DFT results

When CaAgAu4 [F-43m, No. 216] is calculated with DFT (r2SCAN), the unscreened Drude plasma energy is 4.94 eV, the lowest-energy plasmon is 8.37 eV, the LSPR quality factor −ε′/ε″ (λ = 633 nm) is 0.72, the solar absorptance of an opaque sample is 33 %, the fraction of daylight transmitted by a 10-nm-thick film is 33 % and the mean interband ε″ (800–2500 nm) is 36. When PdAu6Zn [I4/mmm, No. 139] is calculated with DFT (r2SCAN), the unscreened Drude plasma energy is 7.32 eV, the unscreened plasma energy (minimum over polarisation directions) is 7.06 eV, the LSPR quality factor −ε′/ε″ (λ = 633 nm) is 0.68, the solar absorptance of an opaque sample is 28 %, the fraction of daylight transmitted by a 10-nm-thick film is 36 % and the width of the photon-energy range with hyperbolic dispersion is 0.00 eV. When K2TaTe3O12 [R-3m, No. 166] is calculated with DFT (r2SCAN), the unscreened Drude plasma energy is 1.88 eV, the unscreened plasma energy (minimum over polarisation directions) is 1.79 eV, the lowest-energy plasmon is 0.77 eV, the interband absorption edge is 0.87 eV, the width of the transparency window above the plasmon is 0.10 eV and the solar absorptance of an opaque sample is 87 %. We ran DFT (r2SCAN) on Sc2Pd3Si [P63/mmc] and found that its unscreened Drude plasma energy is 3.16 eV, its unscreened plasma energy (minimum over polarisation directions) is 2.42 eV, its lowest-energy plasmon is 13.75 eV, its LSPR quality factor −ε′/ε″ (λ = 633 nm) is 0.09, its solar absorptance of an opaque sample is 41 % and its fraction of daylight transmitted by a 10-nm-thick film is 25 %. We ran DFT (r2SCAN) on Ag5Ga3 [P-4m2, No. 115] and found that its unscreened Drude plasma energy is 6.41 eV, its unscreened plasma energy (minimum over polarisation directions) is 4.89 eV, its lowest-energy plasmon is 10.02 eV, its LSPR quality factor −ε′/ε″ (λ = 633 nm) is 0.92, its solar absorptance of an opaque sample is 22 % and its fraction of daylight transmitted by a 10-nm-thick film is 20 %. When CuAu8Ge2 [C2/m] is calculated with DFT (r2SCAN), the unscreened Drude plasma energy is 5.54 eV, the unscreened plasma energy (minimum over polarisation directions) is 5.19 eV, the LSPR quality factor −ε′/ε″ (λ = 633 nm) is 0.67, the solar absorptance of an opaque sample is 29 %, the fraction of daylight transmitted by a 10-nm-thick film is 24 % and the width of the photon-energy range with hyperbolic dispersion is 0.00 eV. We ran DFT (r2SCAN) on MgZrCu [I4mm, No. 107] and found that its unscreened Drude plasma energy is 5.04 eV, its unscreened plasma energy (minimum over polarisation directions) is 4.40 eV, its lowest-energy plasmon is 13.61 eV, its solar absorptance of an opaque sample is 43 %, its fraction of daylight transmitted by a 10-nm-thick film is 33 % and its width of the photon-energy range with hyperbolic dispersion is 0.00 eV. When NbNiRhCu [I-4m2, No. 119] is calculated with DFT (r2SCAN), the unscreened Drude plasma energy is 4.68 eV, the unscreened plasma energy (minimum over polarisation directions) is 4.27 eV, the lowest-energy plasmon is 12.91 eV, the solar absorptance of an opaque sample is 42 %, the fraction of daylight transmitted by a 10-nm-thick film is 14 % and the width of the photon-energy range with hyperbolic dispersion is 0.00 eV. When NbNi4Au [F-43m] is calculated with DFT (r2SCAN), the unscreened Drude plasma energy is 2.35 eV, the LSPR quality factor −ε′/ε″ (λ = 633 nm) is 0.23, the solar absorptance of an opaque sample is 35 %, the fraction of daylight transmitted by a 10-nm-thick film is 18 % and the mean interband ε″ (800–2500 nm) is 69. We ran DFT (r2SCAN) on Pt2Cu2Au3 [P-1, No. 2] and found that its unscreened Drude plasma energy is 5.65 eV, its unscreened plasma energy (minimum over polarisation directions) is 5.28 eV, its lowest-energy plasmon is 23.86 eV, its LSPR quality factor −ε′/ε″ (λ = 633 nm) is 0.48, its solar absorptance of an opaque sample is 34 % and its fraction of daylight transmitted by a 10-nm-thick film is 26 %. We ran DFT (r2SCAN) on Rh2IrPt [R-3m, No. 166] and found that its unscreened Drude plasma energy is 8.17 eV, its unscreened plasma energy (minimum over polarisation directions) is 7.18 eV, its LSPR quality factor −ε′/ε″ (λ = 633 nm) is 1.0, its solar absorptance of an opaque sample is 17 %, its fraction of daylight transmitted by a 10-nm-thick film is 11 % and its width of the photon-energy range with hyperbolic dispersion is 0.00 eV. We ran DFT (r2SCAN) on Y6Ir2Ga [Immm] and found that its unscreened Drude plasma energy is 1.65 eV, its unscreened plasma energy (minimum over polarisation directions) is 1.57 eV, its lowest-energy plasmon is 13.07 eV, its LSPR quality factor −ε′/ε″ (λ = 633 nm) is 0.05, its solar absorptance of an opaque sample is 44 % and its fraction of daylight transmitted by a 10-nm-thick film is 24 %.